| crystal | system | method | remark | potential energy (relative to the slab at rest and the projectile far away) [eV] |
|---|---|---|---|---|
| clean (111) surface of platinum | one impact of a neutral 6.8 eV Xe atom, incident at 45° from the normal, on a line that passes 1.84 Å from Pt at the top and 1.91 Å from Pt at the top, slab at 0 K, at the moment of the greatest force on the projectile | DFT (r2SCAN) | not checked against measurements; one trajectory, not a mean | 2.10 |
| p(2×2)-reconstructed clean Si(100) with buckled dimers | one impact of a neutral 25 eV Ar atom, incident along the normal, on a line that passes 1.79 Å from Si at the top and 0.84 Å from Si 1.4 Å below the top, slab at 0 K, at the moment of the greatest force on the projectile | RPBE on r2SCAN geometries | not checked against measurements; one trajectory, not a mean | 9.32 |
| adsorbate-free monoclinic HfO2(-111) | one impact of a neutral 50 eV Ar atom, incident along the normal, aimed at a point 0.1 Å from the middle of the widest gap between the top atoms, on a line that passes 0.30 Å from O 2.0 Å below the top and 1.78 Å from Hf 1.5 Å below the top, slab at 0 K, at the moment of the greatest force on the projectile | DFT (r2SCAN) | not checked against measurements; one trajectory, not a mean | 22.00 |
| clean (100) surface of tungsten | one impact of a neutral 15 eV He atom, incident along the normal, on a line that passes 1.87 Å from W at the top and 1.94 Å from W at the top, slab at 0 K, at the moment of the greatest force on the projectile | r2SCAN+rVV10 on r2SCAN geometries | not checked against measurements; one trajectory, not a mean | 14.21 |